Computed values

According to DFT-r2SCAN, Pt<sub>5</sub>NbMg<sub>4</sub> in P4/mmm has an average Mg Bader charge of 1.62 e, an average Nb Bader charge of 1.26 e and an average Pt Bader charge of -1.55 e. At the DFT-r2SCAN level, Co<sub>4</sub>Zr<sub>5</sub> in C2/m shows an average Zr Bader charge of 1.23 e and an average Co Bader charge of -1.54 e. At the DFT-r2SCAN level, GaPd<sub>3</sub>Sb in P2<sub>1</sub>/m shows an average Pd Bader charge of -0.37 e, an average Ga Bader charge of 0.60 e and an average Sb Bader charge of 0.50 e. At the DFT-r2SCAN level, ZnMn<sub>2</sub>Cr in P4/mmm shows an average Cr Bader charge of 0.15 e, an average Mn Bader charge of 0.15 e and an average Zn Bader charge of -0.44 e. At the r2SCAN+rVV10 level, NpPdPbSe<sub>3</sub> in P2<sub>1</sub>/m shows an average Pb Bader charge of 0.99 e, an average Pd Bader charge of -0.09 e, an average Np Bader charge of 1.80 e and an average Se Bader charge of -0.90 e. According to DFT-r2SCAN, Sr3Al2TaO9 in P-3m1 has an average Sr Bader charge of 1.62 e, an average Al Bader charge of 2.60 e, an average Ta Bader charge of 2.97 e and an average O Bader charge of -1.45 e. According to DFT-r2SCAN, PdRh<sub>2</sub>CaB in P4/mmm has an average Ca Bader charge of 1.35 e, an average Rh Bader charge of -0.45 e, an average Pd Bader charge of -0.40 e and an average B Bader charge of -0.05 e. According to r2SCAN+rVV10, C<sub>14</sub>H<sub>13</sub>N<sub>4</sub>O<sub>6</sub>V in P-1 has an average V Bader charge of 2.23 e, an average C Bader charge of 0.33 e, an average O Bader charge of -0.87 e, an average N Bader charge of -0.69 e and an average H Bader charge of 0.09 e. At the DFT-r2SCAN level, Zn<sub>9</sub>Ni<sub>4</sub>Y<sub>11</sub> in Cmmm shows an average Y Bader charge of 1.46 e, an average Ni Bader charge of -1.42 e and an average Zn Bader charge of -1.16 e. According to DFT-r2SCAN, Zn<sub>5</sub>Pd<sub>2</sub>Sr in Immm has an average Sr Bader charge of 1.40 e, an average Pd Bader charge of -0.93 e and an average Zn Bader charge of 0.09 e. According to r2SCAN+U+rVV10, V<sub>2</sub>KRbCl<sub>8</sub> in R-3 has an average Rb Bader charge of 0.89 e, an average K Bader charge of 0.88 e, an average V Bader charge of 1.73 e and an average Cl Bader charge of -0.66 e. At the DFT-r2SCAN level, Ga<sub>2</sub>Ir<sub>2</sub>CoFeTi<sub>2</sub> in P-4m2 shows an average Ti Bader charge of 1.49 e, an average Fe Bader charge of -0.18 e, an average Co Bader charge of -0.19 e, an average Ir Bader charge of -1.71 e and an average Ga Bader charge of 0.40 e.